Simulation summary

* KFeO2 [Ama2]: r2SCAN+U density ρ 2.95 g/cm³, energy relative to competing phases 29 meV atom⁻¹